First-principles data

Compound  Space group  System  Method  Result
Mg2Sc2Zr  I4/mmm, no. 139  -  WC  density of electronic states g(E) within roughly 0.2 eV on either side of the Fermi level 0.936 states/eV per atom
SrIrZn2  R3m, no. 160  -4.5% biaxial (0001) strain at constant perpendicular cell length  LDA  density of electronic states g(E) within roughly 0.2 eV on either side of the Fermi level 0.403 states/eV per atom; mean carrier speed at the Fermi energy 4.167 10⁵ m/s
ScAuAg  I4mm  -2% uniaxial strain along [110]  LDA  density of electronic states g(E) within roughly 0.2 eV on either side of the Fermi level 0.355 states/eV per atom; mean carrier speed at the Fermi energy 5.530 10⁵ m/s; strain energy 4.831 meV atom⁻¹; tension-positive uniaxial stress -4.397 GPa
CrNi2Ag  P4/mmm, no. 123  at p = 2.5 GPa  r2SCAN  density of electronic states g(E) within roughly 0.2 eV on either side of the Fermi level 0.836 states/eV per atom; mean carrier speed at the Fermi energy 3.413 10⁵ m/s